Simulation summary

Formula & Space group & Functional & Result \\
\hline
RbInMo2O8 (rubidium indium molybdate) & P-3 & r2SCAN & formation energy -2.14 eV per atom \\
ZnHfO3 & R-3 & r2SCAN & calculated least direct gap 4.86 eV \\
KGeBr3 (potassium germanium bromide) & Cmc2_1 & r2SCAN+rVV10 & net magnetic moment 0.00 μB per atom \\
Ba1 O4 Ra3 Si2 & P2_1/m & r2SCAN & formation energy -2.30 eV per atom \\